Calculated properties

compound & symmetry & system & method & shortest distance from Ni to the nearest Ni [Å] & shortest distance from Ni to the nearest W [Å] & shortest distance from W to the nearest W [Å] \\
\hline
W & Im-3m & Ni randomly substituted for W, N_defects/N_sites = 12.0/100 & PBEsol & 2.60 & 2.54 & 2.61 \\